Calculated properties

r2SCAN+rVV10 gives orthorhombic AgHgSBr in P212121, No. 19 a calculated band gap of 1.6 eV. PBE predicts that orthorhombic KMnI4 in Fdd2, No. 43 has a calculated band gap of 0.6 eV.